First-principles data

formula	case	functional	IP [eV]
GaN	2D slab	HSE06@PBE	6.2
VSe2	2D slab	HSE06	6.2